We ran HSE on CrCsTe2 (R3m, no. 160) (-0.5% equibiaxial strain in (0001)) and found that its magnetic moment is 0.75 μB/atom.
We ran HSE on CoGe3Pd3Ti2 (Amm2, no. 38) and found that its magnetic moment is 0.44 μB/atom.
We ran r²SCAN on a 2D sheet of Cl3Ti (uniaxial strain of +2% parallel to the shortest primitive vector) and found that its magnetic moment is 0.25 μB/atom.
We ran GGA-PBEsol on C2CoPu (Amm2, no. 38) (+2.25% equibiaxial strain in (001)) and found that its magnetic moment is 1.20 μB/atom.
We ran GGA-PBEsol on Ag3AuCo3Rh (P-4m2, no. 115) and found that its magnetic moment is 0.77 μB/atom.
When F6Ge2Ni (C2/m, no. 12) is calculated with LDA+U, the magnetic moment is 0.22 μB/atom.
When CuFePt (Imm2, no. 44) (parallel spin configuration) is calculated with r²SCAN, the magnetic moment is 1.17 μB/atom.
When Se8SnTa2V (P3m1, no. 156) (uniaxial strain ∥ [11-20]: -3%, transverse dimensions constant) is calculated with optB88-vdW, the magnetic moment is 0.09 μB/atom.
When Eu4OSb2 (I4/mmm, no. 139) (+1.6% equibiaxial strain in (001)) is calculated with r²SCAN, the magnetic moment is 4.00 μB/atom.
We ran rev-vdW-DF2 on HfSe3TeV (Pm, no. 6) (ferromagnetic order) and found that its magnetic moment is 0.20 μB/atom.
When MnNNi2Pt (P4/mmm, no. 123) (120° spin spiral) is calculated with WC, the magnetic moment is 0.00 μB/atom.
When Fe2Mn2Pt3 (C2/m, no. 12) is calculated with optPBE-vdW (remark: not the ground state), the magnetic moment is 1.93 μB/atom.